DFT results

Q: What does PBEsol+D3(BJ) give for CsRbH4As2 (Pm)?
A: The effective mass of electrons is 0.31 m0.

Task: estimate the HISS result for KIBr2 (P63/mmc).
Answer: effective mass of electrons 0.65 m0